r2SCAN gives Fe4Al3Si [C2/m] a mass density of 5.92 g/cm³, an energy relative to competing phases of 53 meV atom⁻¹, an energy of cohesion of 4.47 eV per atom and a N(E_F) of 0.29 per eV per atom.
r2SCAN gives a (10-14)-oriented surface of Au8Zn2Sb [R-3c] (slab: large) a r²SCAN ΔE_ads(H) of -0.08 eV, an adsorption energy of OOH calculated with the r²SCAN functional of 3.577 eV and a r²SCAN adsorption energy difference ΔE_H − ΔE_OOH of -3.66 eV.
r2SCAN predicts that TaV15Si8O56 [R3] has a volume of 13.6 Å3/atom.
r2SCAN gives a neutral O vacancy (V_O) in Li2CoSn3O8 [R-3m] a M_tot(with vacancy) − M_tot(pristine) of 0.00 μ_B.
r2SCAN gives Sr2GdRuO6 [P21/c] a mass density of 6.32 g/cm³, an energy relative to competing phases of -15 meV atom⁻¹ and an energy of cohesion of 5.78 eV per atom.
r2SCAN gives La9Co2Sn3 [P-3m1] a bulk modulus of 42 GPa.
r2SCAN predicts that Na8ZrO6 [R-3] has a formation energy of -1.89 eV per atom.
r²SCAN+U gives V7(PO4)6 [P-1] a G of 63 GPa and a Young's modulus (Y) of 163 GPa.
r2SCAN gives Cs2PtC2H2 [C2/m] a formation energy of -0.21 eV per atom.
r2SCAN gives the (121) surface of ZrTiMo [Imma] a surface energy per unit area of 2.11 J/m^2.
r²SCAN+rVV10 gives Ba5Zn6 [Cmmm] a magnetization M of 0.00 μ_B/atom.
r2SCAN gives a (100)-oriented surface of Sr6Ga7O16 [I-43d] a r²SCAN adsorption energy E_ads of molecularly adsorbed CH4 of -0.27 eV.
HSE06 gives TaNbO4 [P21/c] a computed band gap of 0.83 eV.
r²SCAN+rVV10 gives ZrPd3In2 [P-3m1] a computed band gap of 0.00 eV.
HSEsol predicts that Ag24SbP7Se32 [Cm] has a computed band gap of 1.28 eV.
r2SCAN predicts that hexagonal diamond Si [P63/mmc] has a formation energy of 0.01 eV per atom.